{"compound": "isolated neutral He–Li diatomic system", "system": "interaction energy as a fraction of the bare internuclear repulsion, lowest state identified", "method": "scalar-relativistic r2SCAN", "remark": "not checked against measurements", "screening function at r = 1.2 Å": 0.0204, "screening function at r = 1.3 Å": 0.0152, "screening function at r = 1.4 Å": 0.0117, "screening function at r = 1.5 Å": 0.00952, "screening function at r = 1.6 Å": 0.00808, "screening function at r = 1.8 Å": 0.00651}
{"compound": "nitrogen impurity at the Σ5 (310)[001] symmetric tilt boundary in fcc copper", "system": "interstitial solute, 1.24×10¹⁴ atoms/cm²", "method": "DFT-r2SCAN", "shortest nitrogen-copper distance [Å]": 1.95, "net Bader charge of the N solute atom [e]": -1.26, "GB expansion along the plane normal, referenced to the clean GB [Å]": 0.09}
{"compound": "wurtzite GaN alloyed with Y at 8.33% of the cation sites", "system": "(0001)-oriented film at -2% biaxial strain, single Ga44Y4N48 special quasirandom structure, monodomain", "method": "DFT-PBEsol", "remark": "the same calculation in r2SCAN+rVV10 missed its lab check", "out-of-plane d33,f of a substrate-clamped film [pm/V]": 2.10}
{"compound": "Ru(0001), with a full layer of H in fcc hollows", "system": "reaction HfCp(NMe2)3 → C11H22HfN3* + H* (by C-H scission; HfCp(NMe2)3 = (cyclopentadienyl)tris(dimethylamido)hafnium), 1.01 nm² cell, gas at 10 Pa", "method": "transition-state theory on rev-vdW-DF2//r2SCAN+rVV10", "remark": "this method missed its lab check on sticking probabilities; a lower, reacted state exists; another reaction may be faster; assumes that the H is carried off", "log10(net TOF / s⁻¹) at 150 °C, without competing reactions": -5.7, "log10(net TOF / s⁻¹) at 250 °C, without competing reactions": -5.1, "log10(net TOF / s⁻¹) at 350 °C, without competing reactions": -4.5, "log10(net TOF / s⁻¹) at 450 °C, without competing reactions": -4.2}
{"compound": "reaction [FeCl2(H2O)4] + Cl⁻ ⇌ [FeCl3(H2O)2]⁻ + 2 H2O in aqueous solution", "method": "r2SCAN-D4/SMD//B3LYP-D4 with no outer waters", "remark": "the same calculation in ωB97M-V/SMD missed its lab check; the method's mean absolute error on like measurements is 8.8 log units", "log10 K_assoc at T = 25 °C": 8.0}
{"compound": "bare alpha-Al2O3 (0001)", "system": "C atom (bonded to 3 H and C; one of 2 alike) of intact adsorbed ZnEt2, areal coverage of 0.73 per square nanometer", "method": "r2SCAN ΔSCF on r2SCAN+rVV10 geometries", "remark": "its lab check passed, but had no case like this; at best metastable, as a reacted form is lower", "C 1s XPS binding energy referred to the vacuum level of the surface before adsorption and calibrated to a single measured peak [eV]": 290.17}
{"compound": "lanthanum- and titanium-doped Pca2_1 ZrO2 with the two dopants on 6.25% and 3.12% of the cation sites respectively and 1.56% of the O sites vacant for charge compensation", "system": "zero external stress, random alloy modelled by one Zr29La2TiO63 SQS", "method": "DFT-PBEsol", "remark": "not checked against measurements", "cell parameter a [Å]": 5.274, "b-axis lattice constant [Å]": 5.072, "c-axis length [Å]": 5.107}
{"compound": "amorphous Ga-Zn oxide (Ga:Zn = 1:2)", "system": "O atom (neighbours Zn at 1.93 Å (which has 3 O), Zn at 2.04 Å (4 O), Zn at 2.07 Å (4 O), Zn at 2.11 Å (4 O); 2.14 Å from the defect) at an O vacancy (charge +1; the missing O was bonded to 4 Zn; nearest metals Zn at 1.8 Å, Zn at 2.2 Å, Zn at 2.2 Å, Zn at 2.5 Å and Zn at 3.3 Å)", "method": "DFT-r2SCAN", "remark": "not checked against measurements; a learned potential made the glass; it may ionize in a larger cell; this form is never the stable one in HSE06", "A_iso(¹⁷O) [MHz]": -90.0, "¹⁷O HFC tensor principal value of least magnitude [MHz]": -80.0, "¹⁷O hyperfine coupling Ayy (intermediate-magnitude principal value) [MHz]": -81.0, "largest-magnitude principal value of the ¹⁷O hyperfine tensor [MHz]": -108}
{"compound": "Si–O bond cleavage in Si(OH)3-OSi(OH)F2 (a cluster model of SiO2) by F⁻ in aqueous solution", "system": "associative pathway, 3 additional explicit waters, etchant concentration 1 mol/L", "method": "ωB97M-V/C-PCM//B3LYP-D4", "remark": "this method missed its lab check; the change with temperature is unreliable", "base-10 logarithm of the per-bond Eyring rate in s⁻¹ at 80 °C and an etchant concentration of 1 mol L⁻¹": 7.1}
{"compound": "Me-amd adsorbed on Al-terminated θ-CuAl2(001)", "system": "Me-amd: N,N'-dimethylacetamidinate", "method": "rev-vdW-DF2", "net adsorbate charge (Bader partitioning of the electron density) [e]": -0.95, "Δφ on adsorption at 1.46 nm² per adsorbate [eV]": -0.81, "ω_max of the adsorbate (harmonic) [1/cm]": 3066}
{"compound": "CH2C_ads → CHC_ads + H_ads on silicon-terminated NiSi2(111)", "method": "optB88-vdW//rev-vdW-DF2", "remark": "the same calculation in rev-vdW-DF2 missed its lab check", "reaction barrier measured from the adsorbed reactant [eV]": 1.45}
{"compound": "(0001)-oriented wurtzite Al0.67Sc0.33N between shorted (111)-oriented platinum electrodes", "system": "8 cation planes thick, ordered alloy with zigzag chains of the rarer cation, fcc Pt strained to fit the film, abrupt single-domain model, with Si in place of all the outermost cations at its top interface", "method": "LDA on r2SCAN+rVV10 geometries", "remark": "not checked against measurements; an electrode reconstructed; such voltages were far off in lab checks, mostly with the wrong sign", "built-in potential difference at zero D field (electron SBH, top minus bottom) [V]": 0.16}
{"compound": "ZnO", "system": "zinc-site vanadium, +3 charge state, 1 × 10²⁰ defects per cm³, excluding scattering by free carriers, isotropic average", "method": "PBEsol (partly with r2SCAN force constants) + T-matrix and Boltzmann transport", "remark": "the same calculation in r2SCAN missed its lab check on dopants that give free carriers", "lattice thermal conductivity at 300 K with defect scattering from the mass difference only [W/(m K)]": 45.7}
{"compound": "borophosphosilicate glass with three B and two P to 14 Si (modelled as Si28B6P4O75)", "system": "reaction P=O + HF → P(F)-OH of one molecule with one P=O bond, mean over 3 typical bonds", "method": "r2SCAN on r2SCAN+rVV10 geometries", "remark": "the same calculation in r2SCAN+rVV10 missed its lab check on reaction energies; the glass is a bond-switching model", "net reaction energy E_rxn (reference: molecule in vacuum and empty glass matrix, negative values favorable) [eV]": -0.12}
{"compound": "InGaZnO4 (amorphous, quench rate = 3 K/ps)", "system": "Zn atom (bonded to 4 O; 3.12 Å from the defect) at an O vacancy (charge 0; the missing O was bonded to 1 Ga and 3 Zn; nearest metals Ga at 1.6 Å, Zn at 1.8 Å, Zn at 1.8 Å, Zn at 3.1 Å and Ga at 3.4 Å)", "method": "LAK on r2SCAN geometries", "remark": "such values missed their lab check; a learned potential made the glass", "⁶⁷Zn NQCC (C_Q) [MHz]": -28.1}
{"compound": "Pca2_1 ZrO2 (011) slab in vacuum (8 cation layers)", "system": "polarization along c, per 38 Å² cell: 2 H2O on each side, 1 H⁺ removed from the positive side and added to the negative side", "method": "r2SCAN+rVV10", "remark": "not checked against measurements", "average cation Bader charge in cation layer 1 (counted from the positive polar surface) [e]": 2.65, "average cation Bader charge in cation layer 2 (counted from the positive polar surface) [e]": 2.68, "average cation Bader charge in cation layer 3 (counted from the positive polar surface) [e]": 2.68, "average cation Bader charge in cation layer 4 (counted from the positive polar surface) [e]": 2.68, "average cation Bader charge in cation layer 5 (counted from the positive polar surface) [e]": 2.68, "average cation Bader charge in cation layer 6 (counted from the positive polar surface) [e]": 2.68}